At the ωB97M-V/C-PCM//B3LYP-D4 level, the aqueous cleavage of the Si-N bond of Si(NH2)2F-NHSiH3 (a cluster model of silicon nitride) by F⁻ with NH4⁺ (3 further explicit waters, etchant at 1 mol/L, its parts already together, associative path) (remark: this method missed its lab check; the change with temperature is unreliable; probably overstates the barrier, as another protonated group would leave first; ωB97M-V's Si-N barriers are far below those from measured etch rates) shows a common logarithm of the transition-state theory (TST) rate per bond per second with 1 molar pre-associated etchant at 80 °C of 5.3.
According to ωB97M-V//ωB97X-D3(BJ), the gas-phase ion-pair formation e⁻ + GaHBr2 → GaBr2⁺ + H⁻ + e⁻ (remark: not checked against measurements) has a 0 K thermochemical threshold energy of 10.23 eV.
According to r2SCAN with semicore states, an O atom (bonded to 3 Ga at 1.91 to 1.96 Å) in amorphous Ga2O3 (quenched structure 4, no defects) (remark: such values missed their lab check; a learned potential made the glass) has a C_Q(¹⁷O) of 4.92 MHz.
At the r2SCAN+rVV10 level, the etch step *Zr + *OH + HBr(g) → *Zr-Br + H2O(g) (HBr turning OH into H2O) on hydroxylated monoclinic ZrO2(001), with 7.5 bridging OH per nm² (in-plane cell area of 1.07 nm²) shows a ΔZPE for reactant adsorption of 0.05 eV and a zero-point contribution to ΔE_rxn from separated reactants to separated products of 0.04 eV.
At the transition-state theory on optB88-vdW//r2SCAN+rVV10 level, the reaction [CH3O3S]* + Mo(CO)6 → [CH3O3S]Mo(CO)5* + CO at a full inhibitor layer of methanesulfonic acid (bound by MeSO3H + NH2* → CH3SO3* + NH3; 3.4 per nm²), less one molecule per cell, on a-Si3N4 with 4.3 NH2/nm² and 4.3 NH/nm² (supercell area 1.16 nm², p_gas = 10 Pa) (remark: not checked against measurements; its edge-sharing tetrahedra may be unusually reactive; one patch of a glass that a learned potential made; the slab has a lower form; with estimated vibrations) shows a log10 of the site-normalized net reaction rate in s⁻¹ at 150 °C, with competing channels neglected of -9.8, a log10 of the site-normalized net reaction rate in s⁻¹ at 250 °C, with competing channels neglected of -7.9 and a log10 of the site-normalized net reaction rate in s⁻¹ at 350 °C, with competing channels neglected of -6.5.
According to r2SCAN+rVV10, wurtzite AlN doped with 25% Sc on the cation sites ((0001) layer biaxially strained by +1%, one Al36Sc12N48 quasirandom cell, no configurational averaging) has a crystallographic density of 3.336 g/cc, an effective polar phonon frequency perpendicular to the c axis of 616 cm^-1 and an effective polar phonon frequency parallel to c of 499 cm^-1.
According to HSE06 (partly with r2SCAN force constants) + T-matrix and Boltzmann transport, C in an interstitial position in AlN (aluminium nitride) (1×10²⁰ cm⁻³ of defects in the +2 charge state, neglecting phonon-carrier scattering) (remark: the same calculation in r2SCAN missed its lab check on dopants that give free carriers; the defect's scattering is probably a little low; from a small supercell, whose images affect the defect strongly; rough, as a distortion around the defect is nearly unstable) has a mean phonon scattering rate at 2 THz due solely to defect-induced IFC changes of 6.3 ns⁻¹, a mean phonon scattering rate at 3 THz due solely to defect-induced IFC changes of 130 ns⁻¹, a mean phonon scattering rate at 4 THz due solely to defect-induced IFC changes of 120 ns⁻¹, a mean phonon scattering rate at 6 THz due solely to defect-induced IFC changes of 150 ns⁻¹, a mean phonon scattering rate at 8 THz due solely to defect-induced IFC changes of 150 ns⁻¹ and a mean phonon scattering rate at 12 THz due solely to defect-induced IFC changes of 130 ns⁻¹.
At the RPBE//r2SCAN+rVV10 level, the reaction HBr(g) → Br(surface) + 1/2 H2(g) on Br/RuAl(110) with 16.0 Br atoms nm⁻² adsorbed on the originally clean surface (cell area 1.00 nm²) (remark: r2SCAN+rVV10 missed its lab check; a rebuilt layer, which a real surface needn't reach; r2SCAN+rVV10's magnetism here may be an artefact) shows a mean ΔE_rxn from zero up to this coverage of -0.37 eV.
According to r2SCAN with HSE06 band edges, Co in an interstitial position in GaP (gallium monophosphide) (best-case growth conditions for incorporation, μ_Co = -0.28 eV with the elemental standard state as zero) (remark: a lower state may be missing; the defect may not keep this charge in a larger cell; an unsure finite-size correction; not checked against measurements) has a formation energy at the VBM for charge state +3 of 2.23 eV.
At the r2SCAN+rVV10 level, a vanadium film strained to the in-plane lattice constant of bare TiC(100) (2 ML) shows an electron work function of 3.65 eV, a minimum first-layer–substrate C distance of 1.97 Å, a QTAIM (Bader) charge per atom of the first layer of 0.36 e, an unsigned Hirshfeld spin moment per atom in the outermost layer of 1.84 μ_B and a d-band center of the top layer relative to the Fermi level of 0.92 eV.
According to ωB97M-V//ωB97X-D3(BJ), the gas-phase dissociation TaEtCl4⁻ → TaCl4 + C2H5⁻ (remark: not checked against measurements) has a ΔE of dissociation at 0 K of 4.68 eV.
According to PBEsol on r2SCAN geometries, cadmium on the tungsten sublattice at the γus configuration for (112) slip by 1/2[11-1] in W (wolfram) (No. 229) (remark: not checked against measurements; the reference site may not be converged) has a ΔE_seg (site adjacent to the fault plane, nearest position, negative = segregation favored) of -0.978 eV.